Computed values

Ga3Al4P7 [Imm2], Sn substituting for Al (site 1 of 2), 1 in 8; DFT-LDA (remark: doubtful: it includes the strain energy of another functional's geometry); energy of substitution: 2.01 eV
Cu2C3S3 [P-1], Mg_S (site 1 of 3), 1 in 12; r2SCAN+SOC (remark: doubtful: it includes the strain energy of another functional's geometry); energy of substitution: 0.85 eV